Computed values

compound & space group & case & theory & remark & result \\
\hline
MoO(OH)* → Mo(OH)* + O* on the Mo/N-terminated β-Mo₂N(001) surface & - & - & optB88-vdW//rev-vdW-DF2 & this method puts whole depositions too far uphill & reaction energy (each species adsorbed separately) 1.41 eV \\
hydroxylated m-ZrO₂(-111) slab with 4.5 bridge-bonded OH per nm² of surface & - & surface Zr atom (bonded to 6 O, and to O of the adsorbate; 1.6 Å below the adsorbate-free surface's top heavy atom; one of 2 alike) beside the adsorbed product of the step O-H* + MoO2Cl2 → O-MoO2Cl* + HCl, coverage = 0.75/nm2 & HSE06 ΔSCF on r²SCAN+rVV10 geometries & its lab check passed, but had no case like this; its calibration, in a metal, may not carry over; the product may have lower forms; less sure for a transition metal in a compound & core-level Zr 3d5/2 binding energy (from the vacuum level of the adsorbate-free surface, calibrated to one measured line) 186.18 eV \\
clean Cu(111) & - & tricarbonyl(2,3-dimethylbutadiene)ruthenium adsorbed on a full inhibitor layer of acetylacetone (enol) (bound by Hacac → C5H7O2* + ½ H2; 2.7 per nm²), 1.48 nm² surface unit cell & r²SCAN+rVV10 & not checked against measurements; the inhibitors move aside, over an unknown barrier & molecular adsorption energy (negative if bound) -0.61 eV \\
Rh2Si & Pnma & (100) surface, outer planes as cut: Rh/Si/Si/Rh at depths of 0.0/0.3/0.7/1.0 Å, axes: 5.5 × 3.9 × 7.4 Å & rev-vdW-DF2 & not checked against measurements & surface energy (at mid-range chemical potentials) 2.11 J/m²; surface energy (Si-poor limit) 2.24 J/m²; surface energy (Si-rich limit) 1.98 J/m² \\
amorphous In-Zn mixed oxide with a molar In-to-Zn ratio of 5:1 & - & In atom (bonded to 5 O; to 6 O without the defect; 2.45 Å from the defect) at an O vacancy (charge +2; the missing O was bonded to 4 In; nearest metals In at 2.1 Å, In at 2.2 Å, In at 2.4 Å, In at 2.8 Å and In at 3.6 Å) & LAK on r²SCAN geometries & such values missed their lab check, which had only other elements; a learned potential made the glass & quadrupole coupling C_Q of ¹¹⁵In -215 MHz \\
Mg-substituted polar orthorhombic Hf₀.₅Zr₀.₅O₂ with Mg on 3.12% of cation sites and 1.56% of the O sites vacant to compensate it & - & uniform switching with polar-spacer interchange, (001) film, ε_biax = -2%, one quasirandom Zr₁₆Hf₁₅MgO₆₃ cell & HSE06 on r²SCAN+rVV10 geometries & - & calculated band gap (at the transition state) 5.49 eV \\
surface reaction BCl_ads + H_ads → HCl_ads + B_ads on Mo(110) & - & - & optB88-vdW//rev-vdW-DF2 & the same calculation in rev-vdW-DF2 missed its lab check; probably too high; only an estimate, as no saddle converged & activation barrier from the separately adsorbed reactants 1.99 eV \\
OsO + F⁺ + 2e⁻ channel in the electron ionization of gas-phase OsOF & - & - & r²SCAN-D4//ωB97X-D3(BJ) & not checked against measurements; a ground state's spin is unsure; lacks the spin-orbit correction & thermochemical threshold energy at 0 K 22.93 eV \\
monoclinic hafnium dioxide & - & B interstitial defect (Bᵢ), net spin moment: 0 μB for charge -1, 1 μB for charge -2 & hybrid DFT (HSE06) & one charge is never the lowest (negative U) & mass-weighted displacement ΔQ between the charge states (-1/-2) 3.47 amu^½ Å; largest displacement of an atom between the charge states (-1/-2) 0.40 Å \\
interstitial H near the interface of SiO₂ on Si₀.₅Ge₀.₅(001) strained to Si & - & on the a-SiO₂ side, 1.8 Å from interface 1, bonds to Si: 1 at charge +1, 1 at charge -1 & HISS & one site in one model; one charge is only metastable; the same calculation in HSE06 missed its lab check & transition level above valence band of Si0.5Ge0.5 (+1/0) -0.17 eV \\
loss of one H atom from adsorbed BH₂F to the Rh(111) surface, leaving BHF* and H* & - & - & harmonic transition-state theory on r²SCAN+rVV10//rev-vdW-DF2 & the same calculation in rev-vdW-DF2 missed its lab check on barriers; the path may rise further; only an estimate, as no saddle converged; the slab's lower magnetic state isn't used; further bonds break past the saddle & log10 of the forward rate constant in s⁻¹ (200 °C) 12.1; log10 of the forward rate constant in s⁻¹ (300 °C) 12.1; log10 of the forward rate constant in s⁻¹ (400 °C) 12.1; log10 of the backward rate constant in s⁻¹ (300 °C, per site at unit coverages) 0.8; log10 of the reaction probability per collision from the gas (300 °C) -0.6 \\
alpha-quartz SiO2 & P3221 & P on Si's site next to interstitial H, charge 0, atom: O with 1 P at 1.63 Å and 1 Si at 1.64 Å, 1.6 Å from the defect & r²SCAN ΔSCF & such values missed their lab check & core-level O 1s binding-energy shift (relative to the perfect crystal) 0.00 eV; initial-state part of the O 1s shift (relative to the perfect crystal) 0.35 eV; final-state (screening) part of the O 1s shift (relative to the perfect crystal) -0.35 eV \\
amorphous InGaZnO4 of low density (4.75 g/cm³) & - & Zn atom (bonded to 4 O; 3.57 Å from the defect) at an O vacancy (charge 0; the missing O was bonded to 3 In and 1 Ga; nearest metals In at 2.0 Å, Ga at 2.0 Å, In at 2.2 Å, In at 2.5 Å and Zn at 3.5 Å) & HSE06 on r²SCAN geometries & such values missed their lab check; a learned potential made the glass; the sign means little, as η is near 1 & quadrupole coupling C_Q of ⁶⁷Zn -21.0 MHz \\
gas-phase ion-pair formation e⁻ + SnPhCl3 → SnCl3⁻ + Ph⁺ + e⁻ & - & - & B2GP-PLYP-D3(BJ)//ωB97X-D3(BJ) & not checked against measurements & thermochemical threshold energy at 0 K 7.41 eV \\
wurtzite AlN with Mg on 16.7% of the cation sites and Hf on 16.7% of the cation sites & - & (0001) film at 0% biaxial strain, one quasi-random Al32Mg8Hf8N48 cell & HSE06 on r²SCAN+rVV10 geometries & this method missed its lab check & calculated band gap (counting any defect levels) 3.47 eV \\
cubic indium monophosphide (InP) & F-43m, #216 & (111) intrinsic stacking fault, ε∥ = −2% (biaxial, in-plane, tension positive), repeat distance 48 Å & TASK on r²SCAN geometries & not checked against measurements; a shift away from the gap comes only from the repetition & calculated band gap narrowing -0.004 eV; valence band edge relative to the perfect crystal's 0.006 eV; conduction band edge relative to the perfect crystal's 0.011 eV \\